DFT results

Task: estimate the rev-vdW-DF2 result for one Ge atom replacing one Si atom 1.4 Å under the Si-terminated (111) face of NiSi2.
Answer: Ge z-coordinate relative to the top atoms of the clean slab (positive towards vacuum) -1.42 angstrom, distance of Ge from the ideal lattice position 0.02 angstrom, shortest Ge–Ni distance 2.37 angstrom, shortest Ge–Si distance 2.69 angstrom, Ge Bader charge 0.16 e and maximum host-atom displacement 0.06 angstrom